Calculated properties

According to r²SCAN+rVV10, BaSrMgSbAs [Cmc2_1] has a theoretical least direct gap with spin-orbit coupling of 1.59 eV.
At the r2SCAN level, Li4AmSb2 [R-3m] shows a band centre from the Fermi level (filled shells, Sb 5p) of -2.51 eV.
According to r2SCAN, Sc2IrSi2 [C2/m] has a states at the Fermi level of 0.52 per eV per atom.
According to r²SCAN+rVV10, NH2TeF5 [P2_1] has a hole mass (at 14° from a) of 5.5 m_e, a hole mass (along b) of 7.5 m_e and a hole mass (at 14° from the normal to the ab plane) of 7.6 m_e.
At the r2SCAN level, CaGeN2 [Pna2_1] shows an electron density of states mass of 0.33 m_e, an effective density of conduction states at 300 K of 4.8e+18 per cm³, a distance to the next conduction band of 0.90 eV, a hole mass of 3.5 m_e, a hole density of states mass of 9.5 m_e and an effective density of valence states at 300 K of 7.3e+20 per cm³.
According to r²SCAN+rVV10, TlPdAuCl6 [Cm] has a mean electron mass of 2.30 electron masses.
According to r2SCAN, MgAg2Al [P4/mmm] has a permittivity at 633 nm (ε1) of -9.1 and a permittivity at 633 nm (ε2) of 30.
At the r²SCAN+rVV10 shifted to the HSE06 gap level, DyPaSe4 [C2/m] shows a refractive index at 589 nm (nearly perpendicular to the bc plane) of 2.54, a refractive index at 589 nm (along b) of 3.07 and a refractive index at 589 nm (at 6° from c) of 3.10.
At the r²SCAN+U level, Cs2ThPu3O12 [R-3] shows an energy above hull of 107 meV/atom and a density of 6.60 g/cm³.
At the r²SCAN+rVV10 level, K5AgO2S [P4/mmm] shows an electron mass (in the ab plane) of 1.0 m_e and an electron mass (along c) of 2.5 m_e.
At the r²SCAN+rVV10 level, Ba3P [Cmcm] shows an energy of formation of -0.75 eV per atom.
According to r²SCAN+rVV10, C16H12CdN6O4 [C2/c] has a mean electron mass of 12.00 electron masses.
At the r2SCAN level, SrCuH3 [Cmc2_1] shows an electron density of states mass of 0.76 m_e, an effective density of conduction states at 300 K of 1.7e+19 per cm³, a distance to the next conduction band of 0.84 eV, a hole mass of 0.55 m_e, a hole density of states mass of 0.54 m_e and an effective density of valence states at 300 K of 9.9e+18 per cm³.
At the r²SCAN+rVV10 level, BaPtAuSb2 [P2_1/m] shows a resistivity times mean free path along worst axis of 41.1 ×10⁻¹⁶ Ω m².
According to HSE06, NaBe2In3F8 [P-3m1] has a theoretical least direct gap of 3.93 eV and a theoretical band gap with spin-orbit coupling of 3.86 eV.
At the r2SCAN level, Ta14NbW [Cmmm] shows an interband ε2 (0.5 eV) of 77, an interband ε2 (0.75 eV) of 21, an interband ε2 (1 eV) of 11, an interband ε2 (1.25 eV) of 8.5, an interband ε2 (1.5 eV) of 7.7 and an interband ε2 (2 eV) of 7.9.